DD-r2SCAN predicts that Bi on Si's site next to C on Si's site in diamond cubic Si (Fd-3m) (net spin 0 μB at charge +1 and 1 μB at charge 0) has a trap level E$_t$ − E$_v$ (+/0) of 0.68 eV and a trap depth E$_c$ − E$_t$ (+/0) of 0.47 eV. DD-r2SCAN gives Sb incorporated on the Si sublattice in orthorhombic Si$_2$N$_2$O (disilicon dinitride oxide) (Cmc2$_1$) (net magnetization 1 μB (q = -2), 0 μB (q = -3), metastable geometry for q = -3) (remark: one charge is never the lowest (negative U); the same atoms are lower as another defect) a trap level E$_t$ − E$_v$ (2-/3-) of 6.57 eV and a trap depth E$_c$ − E$_t$ (2-/3-) of 1.48 eV. HISS predicts that Cr incorporated on the B sublattice in zinc-blende boron monoarsenide (total spin moment of 3 μB in the 0 charge state and 4 μB in the -1 charge state) (remark: this method missed its lab check) has a trap level E$_t$ − E$_v$ (0/-) of 1.18 eV and a trap depth E$_c$ − E$_t$ (0/-) of 0.97 eV. HSE06 predicts that Hf on Si's site next to Hf on Si's site in alpha-quartz SiO2 (P3221) (in its lowest form at each charge) (remark: the pair may not be bound; not checked against measurements) has a trap level E$_t$ − E$_v$ (0/-) of 7.07 eV, a pressure coefficient of the energy separation from the VBM up to the (0/-1) level of 45 meV/GPa and a pressure coefficient of the (0/-1) transition level relative to the conduction band, as depth below the CBM of 61 meV/GPa.